Computed values

| Compound | Symmetry | Theory | Remark | Calculated blueshift of the absorption onset from the bandgap [eV] | Optical absorption edge at 10 μm⁻¹ (direct transitions only) [eV] | α at 589 nm (direct transitions only) [per μm] | Maximum theoretical PV efficiency for a 0.5-micrometer-thick absorber (direct absorption only) [%] |
|---|---|---|---|---|---|---|---|
| MnCoLaSrO6 | Cm | r2SCAN+U shifted to the HSE06 gap | - | 0.22 | 2.85 | 0.00 | 10.1 |
| Ca3CoC3N3 | P63/m | r2SCAN shifted to the HSE06 gap | - | 0.48 | 2.34 | 0.098 | 14.2 |
| OsRbH2Cl8 | P-1 | r2SCAN+rVV10 shifted to the HSE06 gap | - | 0.00 | 2.44 | 0.00 | 15.8 |
| cesium potassium phosphide (Cs2KP) | P63/mmc | r2SCAN+rVV10 shifted to the HSE06 gap | - | 0.41 | 1.62 | 67 | 18.1 |
| barium promethium protactinium arsenide (Ba2PmPaAs4) | P2/m | r2SCAN+rVV10 shifted to the HSE06 gap | 4f levels left out | 0.25 | 1.24 | 36 | 8.4 |
| ordered Ga0.2Al0.8Sb | Imm2 | r2SCAN+rVV10 shifted to the HSE06 gap | - | 0.30 | 2.54 | 1.9 | 19.3 |
| titanium(III) chloride | C2/c | r2SCAN+U+rVV10 shifted to the HSE06 gap | - | 0.08 | 4.56 | 0.00 | 7.3 |
| Zn2In2S5 | P63mc | r2SCAN+rVV10 shifted to the HSE06 gap | - | 0.08 | 2.30 | 5.6 | 22.3 |
| cesium plutonium oxide (Cs2Pu2O7) | C2/m | r2SCAN shifted to the HSE06 gap | - | 0.01 | 2.39 | 0.00 | 15.7 |
| potassium sodium thallium arsenide (K2NaTlAs2) | Ibam | r2SCAN+rVV10 shifted to the HSE06 gap | - | 0.16 | 1.67 | 28 | 27.7 |
| Cd5Se4S | P3m1 | r2SCAN+rVV10 shifted to the HSE06 gap | - | 0.09 | 3.16 | 4.8 | 27.9 |
| iron vanadium selenide (FeVSe2) | P21/c | r2SCAN+rVV10 shifted to the HSE06 gap | - | 0.00 | 1.50 | 34 | 31.1 |
| Rb3Li3Sb2 | R-3m | r2SCAN+rVV10 shifted to the HSE06 gap | - | 0.24 | 2.33 | 4.1 | 21.2 |
| ScLiSeS | R3m | r2SCAN shifted to the HSE06 gap | - | 1.05 | 3.27 | 0.00 | 1.9 |
| ordered La2Se2.5S0.5 | Immm | r2SCAN+rVV10 shifted to the HSE06 gap | - | 0.97 | 3.30 | 0.090 | 9.3 |
| sodium uranium iodide (NaUI6) | C2 | r2SCAN+U shifted to the HSE06 gap | - | 0.10 | 1.98 | 13 | 24.6 |
| C7H7NS4W | P-1 | r2SCAN+rVV10 shifted to the HSE06 gap | - | 0.09 | 3.12 | 0.00 | 14.1 |
| indium hafnium fluoride (In2HfF6) | P-3m1 | r2SCAN shifted to the HSE06 gap | - | 1.18 | 2.92 | 0.00 | 3.6 |
| AgGaS2 | Pmn21 | r2SCAN shifted to the HSE06 gap | - | 0.14 | 2.48 | 5.5 | 19.5 |
| CaIrVO6 | C2/c | r2SCAN shifted to the HSE06 gap | - | 0.13 | 2.14 | 4.7 | 20.0 |
| PtK2SeS | Imm2 | r2SCAN+rVV10 shifted to the HSE06 gap | - | 0.81 | 3.28 | 0.00 | 3.8 |
| silver bismuth titanium selenide (Ag3Bi3TiSe8) | R-3m | r2SCAN shifted to the HSE06 gap + spin-orbit coupling | - | 0.07 | 1.06 | 50 | 24.6 |
| lanthanum nickel osmium oxide (La2NiOsO6) | R-3 | r2SCAN+U shifted to the HSE06 gap | - | 0.22 | 1.99 | 25 | 11.6 |
| SnCaSeS | Pmm2 | r2SCAN+rVV10 shifted to the HSE06 gap | - | 0.19 | 1.29 | 37 | 2.1 |